Computed values

According to HSE06, harmonic, AgYbS₂ (space group I4₁/amd) has a HSE06 hybrid-functional frequency of the top Gamma-point mode excluding the LO shift of 293 cm⁻¹, a HSE06 most negative phonon frequency (0 if no imaginary modes) of -77 cm⁻¹, a lowest zone-center optical phonon frequency (HSE06, imaginary shown as negative) of -22 cm⁻¹, a HSE06 frequency of the lowest cell-doubling zone-boundary mode (imaginary modes shown as negative) of -77 cm⁻¹ and a HSE06 maximum phonon frequency ω_max of 335 cm⁻¹.

At the r2SCAN level, NdNaO₂ (space group I4₁/amd) shows a D_calc of 5.37 g/cc and a signed distance to the hull of all other phases (positive above) of -97 meV per atom.

At the Boltzmann equation in r²SCAN+rVV10 level, Sr2SbBr (space group R-3m) shows an off-diagonal share of the lattice thermal conductivity at 300 K from r2SCAN Boltzmann transport of 9.38 %, a ratio of maximum to minimum directional lattice thermal conductivity at 300 K from the Boltzmann transport equation with the r2SCAN functional of 1.22, a lattice contribution to the thermal conductivity along the least conducting axis at 300 K, calculated by solving the BTE with the r²SCAN functional of 0.78 W/m·K, a mean fractional phonon linewidth at T = 300 K from r²SCAN Boltzmann transport calculations of 5.08 % and an isotropic average of the lattice thermal conductivity tensor at 300 K (Boltzmann transport, r2SCAN meta-GGA) of 0.89 W/m·K.

At the r2SCAN level, ordered ZrIn₀.₈Al₀.₂ (space group P4/mmm) shows an avg. imaginary dielectric constant from band-to-band transitions (800–2500 nm) of 21.5, an average 700–1350 nm optical absorption per particle volume for a small spherical nanoparticle in water of 6.7 μm² per μm³ and an average 400–700 nm optical absorption per particle volume for a small spherical nanoparticle in water of 14.0 μm² per μm³.

According to r²SCAN+U, ZnSr₂TeO₆ (space group I4/m) has a volume of 13 Å³/atom.

According to r²SCAN+rVV10, TeSe₃O (space group P1) has a maximum directional lattice thermal conductivity at 300 K from the Boltzmann transport equation with r2SCAN of 0.72 W/m·K.

At the r2SCAN level, Zn₂Mg₃Ba (space group P6/mmm) shows a shear modulus μ of 18 GPa and a Young modulus of 45 GPa.

According to r2SCAN, NbNi2B2 (space group C2/m) has a formation energy of -0.4 eV atom⁻¹.

At the DD-r²SCANH with spin-orbit coupling level, n = 3 Ruddlesden–Popper Ti₃Sr₄O₁₀ shows a minimum direct energy gap less the fundamental gap with the dielectric-dependent hybrid DD-r²SCANH of 0.32 eV.

According to r²SCAN, for the best-conducting or the mean polarisation, MoGeSi (space group I4mm) has a threshold energy for interband transitions to give ε″ = 1 (most conductive or averaged polarisation) of 0.72 eV.

At the HSE06 level, Sc₂ZnO₄ spinel shows a calculated VBM–CBM gap of 4.9 eV.

At the r²SCAN+rVV10 level, ordered MgTe₀.₇₅Se₀.₂₅ (space group P4̄m2) shows a shear modulus μ of 14 GPa and a Young modulus of 37 GPa.

According to r2SCAN, a (101) slab of PtSrLi₄ (space group Pmma) has an E_surf of 0.5 J/m2.

According to r2SCAN, a (101̄7) slab of GaZnTlO₄ (space group R3m) (remark: may be polar) has an E_surf of 1.2 J/m2.

At the HSE06 level, WMg₃O₆ (space group P2₁/c) (carriers: electrons) shows a HSE06 minimum same-k energy spacing from the lowest conduction band to the next near the conduction band minimum (up to 5 eV) of 0.02 eV.

At the r2SCAN level, ZrNb3C4 (space group I4/mmm) shows a D_calc of 7.45 g/cc, a signed distance to the hull of all other phases (positive above) of 20 meV per atom, a cohesion energy of 7.66 eV atom⁻¹ and a density of states at the Fermi energy of 0.34 per eV per atom.